Ba3OsO6 in No. 2, Os-189 Mossbauer data
functional: DFT (r2SCAN)
quadrupolar coupling constant at the Os nucleus: -12.29 mm/s
electric field gradient (EFG) V_zz at osmium nuclei: -17.3 ×10²¹ V/m²
(V_xx − V_yy)/V_zz at the Os site: 0.08

AgSbSe2 in No. 141, Sb-121 Mossbauer data
functional: DFT (r2SCAN)
quadrupolar coupling constant at the Sb nucleus: -2.21 mm/s
electric field gradient (EFG) V_zz at antimony nuclei: 5.03 ×10²¹ V/m²

Os2B3 in No. 194, Os-189 Mossbauer data
functional: DFT (r2SCAN)
quadrupolar coupling constant at the Os nucleus: -11.21 mm/s
electric field gradient (EFG) V_zz at osmium nuclei: -15.7 ×10²¹ V/m²
(V_xx − V_yy)/V_zz at the Os site: 0.00

Cs2OsBr2F4 in No. 69, Os-189 Mossbauer data
functional: r²SCAN+rVV10
quadrupolar coupling constant at the Os nucleus: 20.23 mm/s
electric field gradient (EFG) V_zz at osmium nuclei: 28.4 ×10²¹ V/m²
(V_xx − V_yy)/V_zz at the Os site: 0.29

BaOsO4Br in No. 12, Os-189 Mossbauer data
functional: r²SCAN+rVV10
quadrupolar coupling constant at the Os nucleus: 15.19 mm/s
electric field gradient (EFG) V_zz at osmium nuclei: 21.3 ×10²¹ V/m²
(V_xx − V_yy)/V_zz at the Os site: 0.15

OsGa2 in No. 70, Os-189 Mossbauer data
functional: DFT (r2SCAN)
quadrupolar coupling constant at the Os nucleus: -7.44 mm/s
electric field gradient (EFG) V_zz at osmium nuclei: -10.5 ×10²¹ V/m²
(V_xx − V_yy)/V_zz at the Os site: 0.01

Ca6IrSb2 in No. 189, Sb-121 Mossbauer data
functional: r²SCAN+rVV10
quadrupolar coupling constant at the Sb nucleus: -0.12 mm/s
electric field gradient (EFG) V_zz at antimony nuclei: 0.26 ×10²¹ V/m²
(V_xx − V_yy)/V_zz at the Sb site: 0.00

Th2OsZn in P21/m, 189Os Mössbauer spectrum
functional: DFT (r2SCAN)
quadrupolar coupling constant at the Os nucleus: 17.83 mm/s
electric field gradient (EFG) V_zz at osmium nuclei: 25.0 ×10²¹ V/m²
(V_xx − V_yy)/V_zz at the Os site: 0.95

Cr5Os in No. 123, Os-189 Mossbauer data
functional: DFT (r2SCAN)
quadrupolar coupling constant at the Os nucleus: 1.97 mm/s
electric field gradient (EFG) V_zz at osmium nuclei: 2.77 ×10²¹ V/m²
(V_xx − V_yy)/V_zz at the Os site: 0.00

ZrOsP in P-62m, 189Os Mössbauer spectrum
functional: DFT (r2SCAN)
quadrupolar coupling constant at the Os nucleus: -0.80 mm/s
electric field gradient (EFG) V_zz at osmium nuclei: -1.12 ×10²¹ V/m²
(V_xx − V_yy)/V_zz at the Os site: 0.29

Li4AlOsO6 in No. 5, Os-189 Mossbauer data
functional: DFT (r2SCAN)
quadrupolar coupling constant at the Os nucleus: 4.33 mm/s
electric field gradient (EFG) V_zz at osmium nuclei: 6.08 ×10²¹ V/m²
(V_xx − V_yy)/V_zz at the Os site: 0.30

OsSbTe in No. 14, Os-189 Mossbauer data
functional: DFT (r2SCAN)
quadrupolar coupling constant at the Os nucleus: -9.64 mm/s
electric field gradient (EFG) V_zz at osmium nuclei: -13.5 ×10²¹ V/m²
(V_xx − V_yy)/V_zz at the Os site: 0.47

KMnOsO6 in No. 149, Os-189 Mossbauer data
functional: DFT (r2SCAN)
quadrupolar coupling constant at the Os nucleus: -20.66 mm/s
electric field gradient (EFG) V_zz at osmium nuclei: -29.0 ×10²¹ V/m²
(V_xx − V_yy)/V_zz at the Os site: 0.26

NaAg2OsCl8 in No. 10, Os-189 Mossbauer data
functional: r²SCAN+rVV10
quadrupolar coupling constant at the Os nucleus: 9.94 mm/s
electric field gradient (EFG) V_zz at osmium nuclei: 14.0 ×10²¹ V/m²
(V_xx − V_yy)/V_zz at the Os site: 0.27

CeOs2B2 in No. 70, Os-189 Mossbauer data
functional: DFT (r2SCAN)
quadrupolar coupling constant at the Os nucleus: 25.27 mm/s
electric field gradient (EFG) V_zz at osmium nuclei: 35.5 ×10²¹ V/m²
(V_xx − V_yy)/V_zz at the Os site: 0.44

MoOs3 in P63/mmc, 189Os Mössbauer spectrum
functional: DFT (r2SCAN)
quadrupolar coupling constant at the Os nucleus: -5.03 mm/s
electric field gradient (EFG) V_zz at osmium nuclei: -7.06 ×10²¹ V/m²
(V_xx − V_yy)/V_zz at the Os site: 0.21

Y6OsI10 in No. 2, Os-189 Mossbauer data
functional: r²SCAN+rVV10
quadrupolar coupling constant at the Os nucleus: 73.28 mm/s
electric field gradient (EFG) V_zz at osmium nuclei: 103 ×10²¹ V/m²
(V_xx − V_yy)/V_zz at the Os site: 0.03

Na2OsO4 in No. 189, Os-189 Mossbauer data
functional: DFT (r2SCAN)
quadrupolar coupling constant at the Os nucleus: 8.71 mm/s
electric field gradient (EFG) V_zz at osmium nuclei: 12.2 ×10²¹ V/m²
(V_xx − V_yy)/V_zz at the Os site: 0.07

FeOsO4 in No. 109, Os-189 Mossbauer data
functional: DFT (r2SCAN)
quadrupolar coupling constant at the Os nucleus: -4.57 mm/s
electric field gradient (EFG) V_zz at osmium nuclei: -6.41 ×10²¹ V/m²
(V_xx − V_yy)/V_zz at the Os site: 0.03

La3OsCl3 in P21/m, 189Os Mössbauer spectrum
functional: r²SCAN+rVV10
quadrupolar coupling constant at the Os nucleus: 18.71 mm/s
electric field gradient (EFG) V_zz at osmium nuclei: 26.3 ×10²¹ V/m²
(V_xx − V_yy)/V_zz at the Os site: 0.64

NaNd2OsO6 in P21/c, 189Os Mössbauer spectrum
functional: DFT (r2SCAN)
quadrupolar coupling constant at the Os nucleus: 2.96 mm/s
electric field gradient (EFG) V_zz at osmium nuclei: 4.15 ×10²¹ V/m²
(V_xx − V_yy)/V_zz at the Os site: 0.19

NaOsAsO6 in No. 5, Os-189 Mossbauer data
functional: DFT (r2SCAN)
quadrupolar coupling constant at the Os nucleus: -11.81 mm/s
electric field gradient (EFG) V_zz at osmium nuclei: -16.6 ×10²¹ V/m²
(V_xx − V_yy)/V_zz at the Os site: 0.19

Yb2CoOsO6 in No. 2, Os-189 Mossbauer data
functional: DFT (r2SCAN)
quadrupolar coupling constant at the Os nucleus: 2.59 mm/s
electric field gradient (EFG) V_zz at osmium nuclei: 3.64 ×10²¹ V/m²
(V_xx − V_yy)/V_zz at the Os site: 0.29

NdOsSi3 in I4mm, 189Os Mössbauer spectrum
functional: DFT (r2SCAN)
quadrupolar coupling constant at the Os nucleus: -4.37 mm/s
electric field gradient (EFG) V_zz at osmium nuclei: -6.14 ×10²¹ V/m²
(V_xx − V_yy)/V_zz at the Os site: 0.00

PuOs2 in Fd-3m, 189Os Mössbauer spectrum
functional: DFT (r2SCAN)
quadrupolar coupling constant at the Os nucleus: -19.63 mm/s
electric field gradient (EFG) V_zz at osmium nuclei: -27.6 ×10²¹ V/m²
(V_xx − V_yy)/V_zz at the Os site: 0.00

Cd2Os2O7 in No. 227, Os-189 Mossbauer data
functional: DFT (r2SCAN)
quadrupolar coupling constant at the Os nucleus: -1.63 mm/s
electric field gradient (EFG) V_zz at osmium nuclei: -2.28 ×10²¹ V/m²
(V_xx − V_yy)/V_zz at the Os site: 0.21

Ta6Mo2Os in C2/m, 189Os Mössbauer spectrum
functional: DFT (r2SCAN)
quadrupolar coupling constant at the Os nucleus: 3.73 mm/s
electric field gradient (EFG) V_zz at osmium nuclei: 5.23 ×10²¹ V/m²
(V_xx − V_yy)/V_zz at the Os site: 0.08

Pb2OsO5 in No. 71, Os-189 Mossbauer data
functional: DFT (r2SCAN)
quadrupolar coupling constant at the Os nucleus: 4.82 mm/s
electric field gradient (EFG) V_zz at osmium nuclei: 6.77 ×10²¹ V/m²
(V_xx − V_yy)/V_zz at the Os site: 0.69

Sb2Te3 in P-3m1, 121Sb Mössbauer spectrum
functional: r²SCAN+rVV10
quadrupolar coupling constant at the Sb nucleus: -0.20 mm/s
electric field gradient (EFG) V_zz at antimony nuclei: 0.45 ×10²¹ V/m²
(V_xx − V_yy)/V_zz at the Sb site: 0.00

TbOsGa3 in No. 221, Os-189 Mossbauer data
functional: DFT (r2SCAN)
quadrupolar coupling constant at the Os nucleus: 1.83 mm/s
electric field gradient (EFG) V_zz at osmium nuclei: 2.56 ×10²¹ V/m²
(V_xx − V_yy)/V_zz at the Os site: 0.00

KTl2OsCl8 in No. 10, Os-189 Mossbauer data
functional: r²SCAN+rVV10
quadrupolar coupling constant at the Os nucleus: -12.16 mm/s
electric field gradient (EFG) V_zz at osmium nuclei: -17.1 ×10²¹ V/m²
(V_xx − V_yy)/V_zz at the Os site: 0.02

HfOsP in P-62m, 189Os Mössbauer spectrum
functional: DFT (r2SCAN)
quadrupolar coupling constant at the Os nucleus: 1.54 mm/s
electric field gradient (EFG) V_zz at osmium nuclei: 2.16 ×10²¹ V/m²
(V_xx − V_yy)/V_zz at the Os site: 0.52